DFT results

DFT-r2SCAN gives tetragonal Pd₆InBi (space group P4/mmm) a N_4d(EF) of Pd in states/(eV·Pd atom) of 0.13, a N_5s(EF) of In in states/(eV·In atom) of 0.098, a N_5p(EF) of In in states/(eV·In atom) of 0.060, a N_6s(EF) of Bi in states/(eV·Bi atom) of 0.003 and a N_6p(EF) of Bi in states/(eV·Bi atom) of 0.16. DFT-r2SCAN gives tetragonal V₁₄MoAl (space group P4/mmm) a N_3d(EF) of V in states/(eV·V atom) of 1.32, a N_4d(EF) of Mo in states/(eV·Mo atom) of 0.62 and a N_3p(EF) of Al in states/(eV·Al atom) of 0.45. DFT-r2SCAN predicts that Ni2PtSn6 (space group P-31m) has a N_3d(EF) of Ni in states/(eV·Ni atom) of 0.34, a N_5d(EF) of Pt in states/(eV·Pt atom) of 0.20, a N_5s(EF) of Sn in states/(eV·Sn atom) of 0.070 and a N_5p(EF) of Sn in states/(eV·Sn atom) of 0.46. DFT-r2SCAN gives SmRu2 (space group Fd-3m) a N_5d(EF) of Sm in states/(eV·Sm atom) of 0.24 and a N_4d(EF) of Ru in states/(eV·Ru atom) of 1.13. DFT-r2SCAN gives tetragonal Co₅PdPt₂ (space group I4/mmm) a N_3d(EF) of Co in states/(eV·Co atom) of 1.13, a N_4d(EF) of Pd in states/(eV·Pd atom) of 0.32 and a N_5d(EF) of Pt in states/(eV·Pt atom) of 0.36. r²SCAN+rVV10 gives Ba3In2SnBi6 (space group P-3m1) a N_6p(EF) of Bi in states/(eV·Bi atom) of 0.39. DFT-r2SCAN gives rhombohedral LaRh₃ (space group R3̄m) a N_5d(EF) of La in states/(eV·La atom) of 0.32, a N_4f(EF) of La in states/(eV·La atom) of 0.056 and a N_4d(EF) of Rh in states/(eV·Rh atom) of 1.07. r²SCAN+rVV10 gives La6Pt2AsSe3 (space group C2/m) a N_5d(EF) of La in states/(eV·La atom) of 0.99, a N_4f(EF) of La in states/(eV·La atom) of 0.093, a N_5d(EF) of Pt in states/(eV·Pt atom) of 0.12, a N_4s(EF) of As in states/(eV·As atom) of 0.003, a N_4p(EF) of As in states/(eV·As atom) of 0.067 and a N_4p(EF) of Se in states/(eV·Se atom) of 0.090. DFT-r2SCAN predicts that tetragonal PtBe₁₂ (space group I4/mmm) has a N_5d(EF) of Pt in states/(eV·Pt atom) of 0.18. DFT-r2SCAN gives Ti8Nb6Al (space group R-3) a N_3d(EF) of Ti in states/(eV·Ti atom) of 0.98, a N_4d(EF) of Nb in states/(eV·Nb atom) of 0.73 and a N_3p(EF) of Al in states/(eV·Al atom) of 0.14. DFT-r2SCAN gives rhombohedral Y₆Se₂S₃ (space group R3̄m) a N_4d(EF) of Y in states/(eV·Y atom) of 0.78, a N_4p(EF) of Se in states/(eV·Se atom) of 0.074 and a N_3p(EF) of S in states/(eV·S atom) of 0.073. DFT-r2SCAN predicts that Au4In2Ga (space group Cmcm) has a N_5d(EF) of Au in states/(eV·Au atom) of 0.073, a N_5s(EF) of In in states/(eV·In atom) of 0.12, a N_5p(EF) of In in states/(eV·In atom) of 0.41, a N_4s(EF) of Ga in states/(eV·Ga atom) of 0.072 and a N_4p(EF) of Ga in states/(eV·Ga atom) of 0.44. DFT-r2SCAN predicts that rhombohedral ZrV₆Sn₄ (space group R3̄m) has a N_4d(EF) of Zr in states/(eV·Zr atom) of 0.38, a N_3d(EF) of V in states/(eV·V atom) of 0.67, a N_5s(EF) of Sn in states/(eV·Sn atom) of 0.005 and a N_5p(EF) of Sn in states/(eV·Sn atom) of 0.060. DFT-r2SCAN gives tetragonal Fe₃NiIr₄ (space group I4/mmm) a N_3d(EF) of Fe in states/(eV·Fe atom) of 0.34, a N_3d(EF) of Ni in states/(eV·Ni atom) of 0.61 and a N_5d(EF) of Ir in states/(eV·Ir atom) of 0.54. DFT-r2SCAN predicts that hexagonal La₂Zn₆Ge₃ (space group P6̄2m) has a N_5d(EF) of La in states/(eV·La atom) of 0.20, a N_4f(EF) of La in states/(eV·La atom) of 0.029, a N_3d(EF) of Zn in states/(eV·Zn atom) of 0.002, a N_4s(EF) of Ge in states/(eV·Ge atom) of 0.008 and a N_4p(EF) of Ge in states/(eV·Ge atom) of 0.046. DFT-r2SCAN predicts that tetragonal Ba₂Ir₄Sn₃Sb (space group P4̄m2) has a N_5d(EF) of Ba in states/(eV·Ba atom) of 0.50, a N_5d(EF) of Ir in states/(eV·Ir atom) of 0.52, a N_5s(EF) of Sn in states/(eV·Sn atom) of 0.052, a N_5p(EF) of Sn in states/(eV·Sn atom) of 0.36, a N_5s(EF) of Sb in states/(eV·Sb atom) of 0.025 and a N_5p(EF) of Sb in states/(eV·Sb atom) of 0.56. DFT-r2SCAN predicts that tetragonal CaPt₂ZnGa (space group I4̄m2) has a N_3d(EF) of Ca in states/(eV·Ca atom) of 0.23, a N_5d(EF) of Pt in states/(eV·Pt atom) of 0.24, a N_3d(EF) of Zn in states/(eV·Zn atom) of 0.010, a N_4s(EF) of Ga in states/(eV·Ga atom) of 0.085 and a N_4p(EF) of Ga in states/(eV·Ga atom) of 0.49. DFT-r2SCAN gives tetragonal Sc₄Pt₅Cu (space group P4/mmm) a N_3d(EF) of Sc in states/(eV·Sc atom) of 0.37, a N_5d(EF) of Pt in states/(eV·Pt atom) of 0.15 and a N_3d(EF) of Cu in states/(eV·Cu atom) of 0.037. DFT-r2SCAN predicts that orthorhombic Ba₈IrPdPt₂ (space group Cmmm) has a N_5d(EF) of Ba in states/(eV·Ba atom) of 0.38, a N_5d(EF) of Ir in states/(eV·Ir atom) of 0.088, a N_4d(EF) of Pd in states/(eV·Pd atom) of 0.026 and a N_5d(EF) of Pt in states/(eV·Pt atom) of 0.032. DFT-r2SCAN gives monoclinic HfTaNiP (space group P2₁/m) a N_5d(EF) of Hf in states/(eV·Hf atom) of 0.71, a N_5d(EF) of Ta in states/(eV·Ta atom) of 0.93, a N_3d(EF) of Ni in states/(eV·Ni atom) of 0.60 and a N_3p(EF) of P in states/(eV·P atom) of 0.087. DFT-r2SCAN gives Mn4Fe2Sb3 (space group P-4m2) a N_3d(EF) of Mn in states/(eV·Mn atom) of 0.23, a N_3d(EF) of Fe in states/(eV·Fe atom) of 0.41, a N_5s(EF) of Sb in states/(eV·Sb atom) of 0.005 and a N_5p(EF) of Sb in states/(eV·Sb atom) of 0.14. DFT-r2SCAN predicts that tetragonal LaAuIn₃ (space group I4mm) has a N_5d(EF) of La in states/(eV·La atom) of 0.51, a N_4f(EF) of La in states/(eV·La atom) of 0.085, a N_5d(EF) of Au in states/(eV·Au atom) of 0.047, a N_5s(EF) of In in states/(eV·In atom) of 0.023 and a N_5p(EF) of In in states/(eV·In atom) of 0.20. DFT-r2SCAN gives hexagonal YbMnGe (space group P6̄2m) a N_5d(EF) of Yb in states/(eV·Yb atom) of 0.18, a N_4f(EF) of Yb in states/(eV·Yb atom) of 2.56, a N_3d(EF) of Mn in states/(eV·Mn atom) of 0.24, a N_4s(EF) of Ge in states/(eV·Ge atom) of 0.004 and a N_4p(EF) of Ge in states/(eV·Ge atom) of 0.14. DFT-r2SCAN gives orthorhombic YScGa₄ (space group Immm) a N_4d(EF) of Y in states/(eV·Y atom) of 0.74, a N_3d(EF) of Sc in states/(eV·Sc atom) of 0.82, a N_4s(EF) of Ga in states/(eV·Ga atom) of 0.014 and a N_4p(EF) of Ga in states/(eV·Ga atom) of 0.17. DFT-r2SCAN gives ZrTiFe2 (space group P4/mmm) a N_4d(EF) of Zr in states/(eV·Zr atom) of 0.43, a N_3d(EF) of Ti in states/(eV·Ti atom) of 0.50 and a N_3d(EF) of Fe in states/(eV·Fe atom) of 0.87. DFT-r2SCAN predicts that FeB-type YPt has a N_4d(EF) of Y in states/(eV·Y atom) of 0.71 and a N_5d(EF) of Pt in states/(eV·Pt atom) of 0.11. DFT-r2SCAN predicts that rhombohedral Mg₃MnNi₈ (space group R3m) has a N_3d(EF) of Mn in states/(eV·Mn atom) of 0.31 and a N_3d(EF) of Ni in states/(eV·Ni atom) of 0.84. r²SCAN+rVV10 gives tetragonal La₃RuTe₂ (space group I4/mmm) a N_5d(EF) of La in states/(eV·La atom) of 0.56, a N_4f(EF) of La in states/(eV·La atom) of 0.046, a N_4d(EF) of Ru in states/(eV·Ru atom) of 0.19, a N_5s(EF) of Te in states/(eV·Te atom) of 0.003 and a N_5p(EF) of Te in states/(eV·Te atom) of 0.045. DFT-r2SCAN predicts that orthorhombic NiAlSi (space group Pnma) has a N_3d(EF) of Ni in states/(eV·Ni atom) of 0.20, a N_3p(EF) of Al in states/(eV·Al atom) of 0.27 and a N_3p(EF) of Si in states/(eV·Si atom) of 0.30. DFT-r2SCAN gives tetragonal Mg₄PdIn (space group I4/mcm) a N_4d(EF) of Pd in states/(eV·Pd atom) of 0.13, a N_5s(EF) of In in states/(eV·In atom) of 0.084 and a N_5p(EF) of In in states/(eV·In atom) of 0.46. DFT-r2SCAN predicts that Hf5AuSb3 (space group P63/mcm) has a N_5d(EF) of Hf in states/(eV·Hf atom) of 0.52, a N_5d(EF) of Au in states/(eV·Au atom) of 0.091, a N_5s(EF) of Sb in states/(eV·Sb atom) of 0.012 and a N_5p(EF) of Sb in states/(eV·Sb atom) of 0.076. DFT-r2SCAN gives orthorhombic Hf₅Zr₅Ga₆ (space group Amm2) a N_5d(EF) of Hf in states/(eV·Hf atom) of 0.99, a N_4d(EF) of Zr in states/(eV·Zr atom) of 1.03, a N_4s(EF) of Ga in states/(eV·Ga atom) of 0.006 and a N_4p(EF) of Ga in states/(eV·Ga atom) of 0.13.